Calculated properties

We ran r2SCAN+rVV10 on tetragonal Ba₂Sc₂Sb₂S (space group I4/mmm, tetragonal) and found that its net magnetic moment is 0.2 μB/atom.
We ran r2SCAN+U on trigonal BiNiNpO₆ (space group P3̄1c, trigonal) and found that its electrons per atom (filled shells, Np 6d) is 1.7, its band centre from the valence band top (filled shells, Np 6d) is -4.43 eV, its electrons per atom (filled shells, Np 5f) is 3.5, its band centre from the valence band top (filled shells, Np 5f) is -2.73 eV, its electrons per atom (filled shells, O 2p) is 4.7 and its band centre from the valence band top (filled shells, O 2p) is -3.10 eV.
We ran r2SCAN+rVV10 shifted to the HSE06 gap on monoclinic Ga₂GeSe₆ (space group C2/c, monoclinic) and found that its refractive index at 589 nm (along c) is 2.56, its refractive index at 589 nm (along b) is 2.74 and its refractive index at 589 nm (perpendicular to the bc plane) is 2.92.
When Y2CoRuAl (space group Imm2) is calculated with r²SCAN, the formation energy is -0.4 eV/atom.
We ran r2SCAN+rVV10 on orthorhombic CaYAgTe₃ (space group Cmcm, orthorhombic) and found that its field gradient Vzz (Y) is 2.59 ×10²¹ V/m² and its field gradient's asymmetry (Y) is 0.50.
We ran r2SCAN+U on rhombohedral SmFe₃(BO₃)₄ (space group R32, rhombohedral) and found that its shear modulus is 57.3 GPa, its Young's modulus is 155 GPa, its Poisson ratio is 0.36, its density is 4.54 g/cm³, its hydrostatic bulk modulus is 172 GPa and its universal anisotropy index is 1.7.
When rhombohedral CaCuZn₂ (space group R3m, rhombohedral) is calculated with r²SCAN, the electrons per atom (filled shells, Cu 3d) is 9.8, the band centre from the Fermi level (filled shells, Cu 3d) is -3.21 eV, the electrons per atom (filled shells, Zn 3d) is 10 and the band centre from the Fermi level (filled shells, Zn 3d) is -7.48 eV.
We ran r²SCAN on Ta2Co3Ga (space group P63/mmc) and found that its states at Fermi level with spin-orbit coupling is 0.76 per eV per atom.
We ran r²SCAN on tetragonal ZrCu₄Ge₂ (space group P4₂/mnm, tetragonal) and found that its quadrupole coupling size (Cu) is 4.89 MHz, its highest NQR line (Cu) is 2.77 MHz, its field gradient Vzz (Ge) is 5.08 ×10²¹ V/m², its field gradient's asymmetry (Ge) is 0.56, its quadrupole coupling size (Ge) is 24.1 MHz and its highest NQR line (Ge) is 3.91 MHz.
We ran HSE06 on LaPdF6 (space group Fm-3m) and found that its calculated least direct gap is 2.37 eV.
When MgNi3Sn3 (space group R-3) is calculated with r²SCAN, the formation energy is -0.2 eV/atom.
We ran r2SCAN+U on rhombohedral YbCoGaO₄ (space group R3m, rhombohedral) and found that its sizes of spin moments (with spin-orbit coupling, Yb) is 0.83 μB and its sizes of spin moments (with spin-orbit coupling, Co) is 2.51 μB.
When cubic Tl₂CdNiF₆ (space group Fm3̄m, cubic) is calculated with HSE06, the calculated band gap is 4.7 eV.
We ran r2SCAN+rVV10 on monoclinic AgTe₂S (space group Cm, monoclinic) and found that its permittivity at 633 nm (ε1) is 1.5 and its permittivity at 633 nm (ε2) is 21.
When orthorhombic La₄As₃F (space group Cmmm, orthorhombic) is calculated with r2SCAN+rVV10, the unscreened plasma energy of free electrons is 3.16 eV, the least unscreened plasma energy over polarisations is 3.05 eV, the lowest plasmon is 10.59 eV, the sunlight absorbed by an opaque piece is 63 %, the daylight through a 10 nm film is 55 % and the width of hyperbolic range is 0.00 eV.
When Rh2TiGa (space group I4/mmm) is calculated with r²SCAN, the mean Bader charge (Rh) is -0.94 e, the mean Bader charge (Ti) is 1.53 e and the mean Bader charge (Ga) is 0.35 e.